Computed values

* niobium platinum germanide (NbPtGe) in P2_1/m, monoclinic, neutral niobium vacancy (next to 5 Ge and 5 Pt), 36-atom supercell: r2SCAN meta-GGA average outward relaxation of the first-neighbor shell around the defect -0.061 Å, maximum host-atom displacement 0.448 Å
* ordered Ga0.75Al0.25P0.375As0.625 in Pm, monoclinic, neutral aluminum-on-phosphorus antisite (site 1 of 3), 32-atom supercell: r2SCAN meta-GGA average outward relaxation of the first-neighbor shell around the defect 0.109 Å, maximum host-atom displacement 0.120 Å